Simulation summary

PBEsol on HSE06 geometries gives Ca replacing Al complexed with Hf replacing Al in sapphire (Al2O3) (charge -1, spin 1/2, about C3 symmetry, nucleus: O with 2 Al at 1.81 to 1.82 Å, 1 Hf at 2.13 Å and 1 Ca at 2.29 Å, 2.13 Å from the atom with the most spin, mean of 3 alike) a Fermi contact hyperfine coupling a_iso of ¹⁷O of -7.56 MHz, an anisotropic ¹⁷O hyperfine coupling constant b (A∥ = a + 2b) of -2.60 MHz, an oxygen-17 quadrupole coupling constant (QCC) of -3.15 MHz and an integrated spin magnetization in the atom's Voronoi volume of 0.034 electrons.
G0W0@ωB97X-D3(BJ)//ωB97X-D3(BJ) gives gaseous BCl(PH3) (name: chloro(phosphine)boron) (remark: a ground state's spin is unsure) an ionization energy of occupied level 1, counted from the highest, degenerate levels grouped of 9.3 eV, an ionization energy of occupied level 2, counted from the highest, degenerate levels grouped of 10.8 eV, an ionization energy of occupied level 3, counted from the highest, degenerate levels grouped of 13.6 eV, an ionization energy of occupied level 4, counted from the highest, degenerate levels grouped of 13.8 eV and an ionization energy of occupied level 5, counted from the highest, degenerate levels grouped of 17.1 eV.
HSE06 hybrid DFT predicts that a near-interface V_N–H defect in the SiO2/GaN(1-100) stack (0.5 Å into the GaN from interface 1) (remark: one site in one model; the defect moves or rebonds away from this site; includes a wider rearrangement of the stack; its depth differs with its charge; not checked against measurements) has a reaction energy ΔE of passivation by atom exchange with H2 molecules, for a Fermi level in the middle of the GaN band gap (ΔE < 0 if exothermic) of -0.37 eV.
HSE06 on r2SCAN geometries gives an H atom (of a hydroxyl; nearest O at 0.979 and 1.74 Å; its O has Ga at 1.93 Å (which has 4 O), In at 2.16 Å (6 O)) at interstitial H (charge -1; as a hydroxyl; nearest metals In at 2.5 Å, Ga at 2.6 Å, Ga at 2.6 Å, In at 3.0 Å and Ga at 3.2 Å) in a-InGaO (In:Ga = 1:5) (remark: such values missed their lab check, which had only other elements; a learned potential made the glass; metals trap two of the electrons, and in HSE06 such forms are almost never as stable as charge +1) a C_Q(²H) of 0.246 MHz and a quadrupole asymmetry parameter η of 0.08.
PBEsol on rescaled r2SCAN geometries gives H at a vacancy trap on the Ti sublattice of hexagonal Ti5Si3 (space group P63/mcm) (the lowest of the inequivalent Ti sites, H next to 5 Ti) (remark: not checked against measurements; includes the vacancy's move to another kind of site; a site further from the vacancy may bind it more) a ZPE-uncorrected E_bind(H_i–vacancy) with attraction taken as positive of -0.48 eV and a trapping energy of interstitial hydrogen at the vacancy (positive if trapping is favourable, including r2SCAN zero-point energy) of -0.49 eV.
DD-PBE0 on HSE06 geometries predicts that Co replacing Al in wurtzite AlN (charge 0, spin 2, about Cs symmetry, nucleus: Al with 4 N at 1.89 to 1.90 Å, 3.11 Å from the atom with the most spin, mean of 2 alike) (remark: the sign means little, as η is near 1) has a ²⁷Al quadrupolar coupling constant of 1.33 MHz.
ωB97M-V//ωB97X-D3(BJ) predicts that the ion-pair process e⁻ + AsCl2(NiPr2)(g) → AsCl2⁻(g) + NiPr2⁺(g, rearranged) + e⁻ (remark: not checked against measurements; a ground state's spin is unsure) has a reaction threshold energy from thermochemistry at 0 K of 5.37 eV.
optB88-vdW//rev-vdW-DF2 gives MoCl4 adsorbed on Si-terminated tetragonal MoSi2(112) precovered with 8.1 Cl per nm² (1.24 nm² cell) (remark: the same calculation in rev-vdW-DF2 missed its lab check on clean surfaces; the surface itself rearranges; the layer has a lower arrangement that the search missed; may include a further rebuilding of the surface) an adsorption energy E_ads (negative = bound) of -0.56 eV.
r2SCAN meta-GGA gives an O atom (bonded to 2 In and 2 Ga; 3.36 Å from the defect) at an O vacancy holding one H (charge -1; as H on metal; the missing O was bonded to 1 In, 1 Ga and 1 Zn; nearest metals In at 1.7 Å, Ga at 1.8 Å, Ga at 2.7 Å, Ga at 3.1 Å and In at 3.7 Å) in In-Ga-Zn oxide (amorphous, 3:2:1 metal atomic ratio) (remark: such values missed their lab check; a learned potential made the glass; metals trap two of the electrons, and in HSE06 such forms are almost never as stable as charge +1; includes a lasting rearrangement of the glass) a C_Q(¹⁷O) of 3.90 MHz and a quadrupole asymmetry parameter η of 0.51.
r2SCAN+rVV10 gives an O atom (bonded to O, and to 2 Zr of the surface) of intact adsorbed O3 on bare monoclinic ZrO2(-111) (coverage 0.75 per nm²) an interatomic distance between bonded O atoms of 1.45 Å, a minimum O–Zr bond distance to the substrate of 2.25 Å, a length of the longest bond from oxygen to surface zirconium of 2.46 Å and a height above the topmost non-hydrogen atom of the adsorbate-free surface of 0.2 Å.
ωB97M-V/SMD//B3LYP-D4 predicts that acid hydrolysis of the Si-O bond of Si(CH2CH2CF3)(OH)2-OSiH3 by H3O⁺ in water (cluster model of a low-k film or silane monolayer) (3 further explicit waters, etchant at 1 mol/L, associative path) (remark: this method missed its lab check; the change with temperature is unreliable; probably too high, as the hydronium must stay beside the bond) has a ΔG‡ at 80 °C (maximum rise in G from the reactants or any prior minimum) of 109.8 kJ mol⁻¹, a log10(k_Eyring/s⁻¹) per bond at 80 °C with 1 mol/L etchant of -3.4, a ΔG‡ at 160 °C (maximum rise in G from the reactants or any prior minimum) of 128.0 kJ mol⁻¹ and a log10(k_Eyring/s⁻¹) per bond at 160 °C with 1 mol/L etchant of -2.5.
HSE06 hybrid DFT gives Hf on Y's site next to interstitial H in cubic Y2O3 (space group Ia-3) (charge +1, spin 1/2, on the Y site with 6 O at a mean 2.28 Å, about C1 symmetry, nucleus: Y with 6 O at 2.26 to 2.33 Å and 1 H at 2.41 Å, 2.41 Å from the atom with the most spin) (remark: this charge is never the stable one) an integrated spin magnetization in the atom's Voronoi volume of -0.004 electrons, an atomic s spin population ρ_s (PAW sphere) of -0.002 electrons, a PAW-sphere p spin population of the atom of -0.004 electrons, a d-projected spin magnetization within the atom's PAW sphere of -0.004 electrons and a f component of the site's PAW-sphere spin magnetisation of 0.003 electrons.
HSE06 (partly with r2SCAN force constants) + T-matrix and Boltzmann transport predicts that Ir on a lattice site in cubic diamond (C) (charge -1, no free-carrier scattering, 1e20 defects/cm³) (remark: the same calculation in r2SCAN missed its lab check on dopants that give free carriers; from a small supercell, whose images affect the defect strongly; the force constants are rough) has a lattice thermal conductivity at 300 K with a boundary scattering length of 20 nm of 61.2 W/(m·K), a lattice thermal conductivity at 300 K with a boundary scattering length of 100 nm of 154 W/(m·K) and a lattice thermal conductivity at 300 K with a boundary scattering length of 1000 nm of 258 W/(m·K).
r2SCAN+rVV10 predicts that the band of the symmetric C-H stretch of CH3 bonded to C (2 modes per cell) at the reacting site before the step N-Hf(NH2)(NEtMe)2* + NH3 → N-Hf(NH2)2(NEtMe)* + HNEtMe (earlier: Hf(NEtMe)4 binds at N-H and loses NEtMe as HNEtMe, then NH3 replaces the grafted group's NEtMe with NH2, releasing HNEtMe) on β-phase Si3N4 (0001) surface with areal densities of 6.0 NH2/nm² and 6.0 NH/nm² (1.5 nm² cell) (remark: such values missed their lab check in r2SCAN+rVV10) has an ω_harm (lowest mode of the band) of 2999 cm⁻¹ and a harmonic frequency ω of the band's highest-frequency mode of 3006 cm⁻¹.
DD-RSH-CAM predicts that interstitial N in InAlP2 (space group P-4m2) has a r_min(N–P), charge state q = +1 of 1.58 Å, a r_min(N–P), charge state q = 0 of 1.66 Å and a r_min(N–P), charge state q = -1 of 1.70 Å.
HISS predicts that Cu replacing Zn complexed with a Zn vacancy in B4 ZnO (net spin 2 μB at charge -1 and 1 μB at charge -2, in a metastable form at charge -1) (remark: such values missed their lab check) has a vertical photoluminescence energy for electron capture at charge -1 of 0.92 eV, a vertical optical transition energy for electron ionization at q = -2 of 2.78 eV, a vertical optical emission energy, defect to valence band, charge -2 before capture of 0.68 eV and a vertical absorption energy for exciting a valence band electron to the defect at charge -1 of 2.54 eV.